Calculated properties

formula  space group  system  functional  surface energy [J/m²]  measured
KI  Fm-3m  (001) surface, 10.8 Å film  MACE-MPA-0 (machine-learned potential)  0.09  surface energy 0.139 J/m² ((001) face, extrapolated to 0 K, cleavage or contact angle)